1. hexagonal Zn$_3$Au$_2$CuSc$_3$ (space group P-62m): r2SCAN meta-GGA bulk modulus 107 GPa